We ran RPBE//rev-vdW-DF2 on cyclo[C(CH<sub>3</sub>)(SiH<sub>2</sub>)CHCHCHCH]* → cyclo[C(CH<sub>3</sub>)(SiH)CHCHCHCH]* + H* on Si-terminated PtSi(011) (b < a < c) (remark: not checked against measurements) and found that its reaction energy relative to isolated adsorbed species, without coadsorbate interactions is -0.19 eV.
We ran r2SCAN on an O atom (bonded to 3 In and 1 Ga; 2.60 Å from the defect) at an O vacancy holding one H (charge -1; as H on metal; the missing O was bonded to 2 In and 1 Ga; nearest metals In at 1.9 Å, Ga at 2.1 Å, In at 2.3 Å, Zn at 2.7 Å and Zn at 3.2 Å) in amorphous mixed oxide of indium, gallium and zinc in the atomic proportions 2:1:1 (remark: not checked against measurements; a learned potential made the glass; it may ionize in a larger cell; metals trap two of the electrons, and in HSE06 such forms are almost never as stable as charge +1; without the cell's charged background, about 0.2 eV higher per unit of positive charge; with the core hole its sign may differ) and found that its O 1s binding energy shift in the initial-state approximation, relative to the O mean in the pristine film is -0.26 eV and its O 1s BE shift (initial state only, same atom, defective minus pristine) is 0.03 eV.
When the reaction MoOI* → MoI* + O* on Mo(321) is calculated with rev-vdW-DF2 (remark: this method puts whole depositions too far uphill), the reaction energy relative to isolated adsorbed species, without coadsorbate interactions is 0.06 eV.
We ran HSE06 ΔSCF on r2SCAN+rVV10 geometries on an O atom (in C4H8O; bonded to C, and to Si of the surface) of reacted butanal (inserted into a surface Si-O bond) on dehydrated a-SiO<sub>2</sub> (strained, exposed Si sites, 1.4 free OH nm⁻²) (adsorption density 0.69 nm⁻²) (remark: not checked against measurements; one small patch, and a learned potential made the glass; the surface is metastable, as it has a lower form; other products may be lower) and found that its core-level O 1s binding-energy shift (relative to O bonded to C in gaseous butanal) is -0.15 eV.
When interstitial H in amorphous InGaZnO4 of low density (4.75 g/cm³) (168-atom sample no. 7, Fermi level at the conduction band minimum, against ½H2) is calculated with r2SCAN (remark: a learned potential made the glass; the activation energy is too high, to judge by measurements), the E<sub>f</sub> + E<sub>m</sub> (lowest formation energy, long-range migration barrier), q = +1 is 0.43 eV.
We ran r2SCAN+rVV10 on a free-standing (100)-cut membrane of rutile-structured SnO<sub>2</sub> (P42/mnm) comprising 6 cationic layers ((2×1) cell, 2 NH<sub>3</sub>(ads)/30 Å² on each side) (remark: not checked against measurements) and found that its effective co-ordination number of cation layer 1, counting inwards from each face and averaging the two is 5.9, its effective co-ordination number of cation layer 2, counting inwards from each face and averaging the two is 6.0 and its effective co-ordination number of cation layer 3, counting inwards from each face and averaging the two is 6.0.
When the etch step (*Si)SiBr3 + HBr(g) → *SiH + SiBr4(g) (HBr breaking the last Si-Si back bond; once the site has reacted with 2 HBr) on Si(100)-2×1 with the dangling bond of every dimer atom saturated by one H (A<sub>cell</sub> = 1.18 nm²) is calculated with transition-state theory on r2SCAN+rVV10 (remark: this method missed its lab check on barriers; a lower path may exist), the base-10 logarithm of the reaction rate in s⁻¹ per unoccupied site, starting from the gaseous reactant at 1 Torr and 25 °C is -24.9, the base-10 logarithm of the reaction rate in s⁻¹ per unoccupied site, starting from the gaseous reactant at 1 Torr and 250 °C is -13.0, the base-10 logarithm of the reaction rate in s⁻¹ per unoccupied site, starting from the gaseous reactant at 1 Torr and 600 °C is -6.5, the log10 of the rate constant in s⁻¹ for reaction from the adsorbed state at 25 °C is -19.0 and the log10 of the rate constant in s⁻¹ for reaction from the adsorbed state at 250 °C is -5.8.
When the gas-phase reaction WOCl4 → WCl4 + O is calculated with PBE0-D3(BJ), the d(W-O) to the leaving ligand in the reactant is 1.662 Å, the total Wiberg-Mayer bond index to the leaving ligand is 1.98, the relaxed force constant of the dissociating bond is 1019 N/m, the q<sub>Bader</sub>(leaving ligand) in the reactant is -0.75 e and the unrelaxed electronic dissociation energy is 743 kJ mol⁻¹.
When a surface Ru atom (bonded to H and 9 Ru, and to Si of the adsorbate; 0.1 Å above the adsorbate-free surface's top heavy atom; one of 2 alike) beside reacted SiH2(NHtBu)2 (split into C8H21N2Si (on Ru) and H (on Ru)) on clean (0001) surface of ruthenium (adsorption density 0.63 nm⁻²) is calculated with r2SCAN on r2SCAN+rVV10 geometries (remark: other products may be lower), the Bader charge on Ru in the ground state is -0.25 e, the Ru Bader charge (core-hole state, incl. hole charge) is -0.52 e and the range of initial-state Ru 3d5/2 core-level shifts among like atoms (max − min) is 0.11 eV.
When the point defect In<sub>Hf</sub> in monoclinic hafnium oxide (μ<sub>tot</sub>(q = 0) = 1 μB, μ<sub>tot</sub>(q = -1) = 0 μB) is calculated with DD-r2SCAN (remark: the same atoms are lower as another defect; from an extrapolated curve; such values missed their lab check), the reorganisation energy λ for q = 0, starting at the q = -1 equilibrium geometry is 1.08 eV and the electron–phonon coupling strength (Huang–Rhys factor) in charge state 0, from the geometry of charge state -1 is 32.
When gaseous Co(CO)(NO)(PF3)⁺ (doublet, cation of: carbonyl(nitrosyl)(trifluorophosphine)cobalt) is calculated with ωB97X-D3(BJ), the q<sub>Hirshfeld</sub>(Co) is 0.27 e, the Hirshfeld charge on the CO ligand is 0.20 e, the Hirshfeld charge on the nitrosyl ligand is 0.22 e, the Hirshfeld charge of the trifluorophosphine ligand is 0.31 e, the Co Hirshfeld spin population is 1.76 and the Hirshfeld ρ<sub>s</sub>(CO ligand) is 0.01.
When the loss of O⁻ from TiOCl on gas-phase electron attachment to leave neutral TiCl is calculated with ωB97M-V//ωB97X-D3(BJ) (remark: not checked against measurements; unsure, as CCSD(T) disagrees), the thermochemical threshold at 0 K is 5.40 eV.